First-principles data

SiClF3 adspecies on the Si termination of C54 TiSi2(111)
functional: r²SCAN+rVV10//rev-vdW-DF2
remark: the same calculation in rev-vdW-DF2 missed its lab check
surface binding energy of the adsorbate, E_b (negative if bound): -0.28 eV
ΔE_form (ref. HF(g), SiH4(g), HCl(g), H2(g)): -5.25 eV

dicobalt hexacarbonyl tert-butylacetylene adsorbed on α-quartz SiO2(0001) with 9.7 geminal silanols per nm², coverage 0.70 per nm², intact
functional: rev-vdW-DF2//r²SCAN+rVV10
remark: the same calculation in r2SCAN+rVV10 missed its lab check
adsorption energy, negative when adsorption is favourable: -0.65 eV

CO2 on CO-precovered Ru(0001) (9.8 CO/nm²), 1.02 nm² cell
functional: r²SCAN+rVV10//rev-vdW-DF2
remark: the same calculation in rev-vdW-DF2 missed its lab check on clean surfaces
surface binding energy of the adsorbate, E_b (negative if bound): -0.65 eV

SiMe3Cl adsorbed on hydroxylated α-Al2O3(0001), with 15.3 bridging OH per nm², coverage 0.73 per nm², intact
functional: ωB97M-V//r²SCAN+rVV10
remark: not checked against measurements
adsorption energy, negative when adsorption is favourable: -0.57 eV